aminated m-HfO2(001) with 3.8 bridging NH2/nm² and 3.8 bridging OH/nm², reaction O-H* + MoF6 → O-MoF5* + HF, 1.06 nm² cell, gas at 10 Pa / transition-state theory on optB88-vdW//r2SCAN+rVV10 (remark: r2SCAN+rVV10 missed its lab check on sticking probabilities; a lower path may exist; includes a surface proton's move; the slab has a lower form) / Arrhenius parameter Ea for the rate constant from the adsorbed state at 250 °C 0.71 eV / base-10 logarithm of the unimolecular rate constant from the adsorbed state in s⁻¹ at 250 °C 6.4
clean copper (111) surface, reaction [C7H5O2]* + HfCl4 → Cl* + [C7H5O2]HfCl3* at a full inhibitor layer of benzoic acid (bound by PhCOOH → C7H5O2* + ½ H2; 5.4 per nm²), 1.48 nm² cell, gas at 10 Pa / transition-state theory on optB88-vdW//r2SCAN+rVV10 (remark: not checked against measurements; an inhibitor lifts off the surface, over an unknown barrier; from a constrained structure, not a true saddle; includes a rearrangement of the surface; the top may be a constrained point on the way into the layer; with estimated vibrations) / Arrhenius parameter Ea for the rate constant from the adsorbed state at 250 °C 1.90 eV / base-10 logarithm of the unimolecular rate constant from the adsorbed state in s⁻¹ at 250 °C -4.3 / log10 of the reactive uptake coefficient at 250 °C -17.0
clean ruthenium (0001) surface, reaction [C7H7N]H* + Hf(NMe2)4 → [C7H7N]Hf(NMe2)3* + HNMe2 (Hf(NMe2)4 = tetrakis(dimethylamido)hafnium) at a full inhibitor layer of p-toluidine (bound by toluidine → C7H8N* + ½ H2; 1.9 per nm²), 1.57 nm² cell, gas at 10 Pa / transition-state theory on optB88-vdW//r2SCAN+rVV10 (remark: not checked against measurements; with estimated vibrations) / Arrhenius parameter Ea for the rate constant from the adsorbed state at 250 °C 0.76 eV / base-10 logarithm of the unimolecular rate constant from the adsorbed state in s⁻¹ at 250 °C 1.3 / log10 of the reverse rate constant in s⁻¹ at 250 °C 7.7 / log10 of the reactive uptake coefficient at 250 °C -9.2
clean tungsten (110) surface, reaction HfI4 → HfI3* + I* at a full inhibitor layer of butanethiol (bound by BuSH → C4H9S* + ½ H2; 6.1 per nm²), less one molecule per cell,, 1.48 nm² cell, gas at 10 Pa / transition-state theory on r2SCAN+rVV10 (remark: not checked against measurements; from a constrained structure, not a true saddle; the inhibitors move aside, over an unknown barrier; the reference layer relaxed to a lower form; the top may be a constrained point on the way into the layer; with estimated vibrations) / Arrhenius parameter Ea for the rate constant from the adsorbed state at 250 °C 1.99 eV / log10 of the forward prefactor in s⁻¹ at 250 °C, with the adsorbed state as the initial state 12.5 / base-10 logarithm of the unimolecular rate constant from the adsorbed state in s⁻¹ at 250 °C -6.7 / log10 of the reverse rate constant in s⁻¹ at 250 °C -1.4 / log10 of the site-normalised forward rate (s⁻¹) at 250 °C, reverse step neglected -16.3
amorphous SiO2 with 4.1 OH per 100 Å² of surface, reaction [C2H3O2]* + Mo(MeCp)(CO)2(NO) → [C2H3O2]Mo(MeCp)(CO)(NO)* + CO (Mo(MeCp)(CO)2(NO) = dicarbonyl(methylcyclopentadienyl)(nitrosyl)molybdenum) at a full inhibitor layer of acetic acid (bound by AcOH + OH* → C2H3O2* + H2O; 3.4 per nm²), less one molecule per cell,, 1.45 nm² cell, gas at 10 Pa / transition-state theory on rev-vdW-DF2//r2SCAN+rVV10 (remark: not checked against measurements; from a constrained structure, not a true saddle; one patch of a glass that a learned potential made; the slab has a lower form; with estimated vibrations) / Arrhenius parameter Ea for the rate constant from the adsorbed state at 250 °C 1.54 eV / base-10 logarithm of the unimolecular rate constant from the adsorbed state in s⁻¹ at 250 °C -2.3 / log10 of the reverse rate constant in s⁻¹ at 250 °C 12.8 / log10 of the reactive uptake coefficient at 250 °C -15.3
bare TiN(100), reaction RuCpEt(CO)2 → Ru(C5H5)(CO)2* + Et* (RuCpEt(CO)2 = dicarbonyl(cyclopentadienyl)(ethyl)ruthenium) at a full inhibitor layer of aniline (bound by aniline → C6H6N* + ½ H2; 4.5 per nm²), less one molecule per cell,, 1.78 nm² cell, gas at 10 Pa / transition-state theory on r2SCAN+rVV10 (remark: not checked against measurements; with estimated vibrations) / Arrhenius parameter Ea for the rate constant from the adsorbed state at 250 °C 1.48 eV / log10 of the forward prefactor in s⁻¹ at 250 °C, with the adsorbed state as the initial state 14.8 / base-10 logarithm of the unimolecular rate constant from the adsorbed state in s⁻¹ at 250 °C 0.6 / log10 of the reverse rate constant in s⁻¹ at 250 °C 9.5 / log10 of the site-normalised forward rate (s⁻¹) at 250 °C, reverse step neglected -5.5